Task: estimate the PBEsol on HSE06 geometries result for a complex of gallium-site boron and gallium-site iron in wurtzite gallium nitride (P63mc, no. 186) (charge 0, spin 5/2, about C1 symmetry, nucleus: Fe with 4 N at 1.95 to 2.02 Å, part of the defect and with the most spin) (remark: transition-metal guests' couplings missed their lab check; the orbital term is left out, and may be large).
Answer: isotropic ⁵⁷Fe hyperfine coupling a -11.1 MHz and axial ⁵⁷Fe hyperfine coupling b (A∥ = a + 2b) -0.21 MHz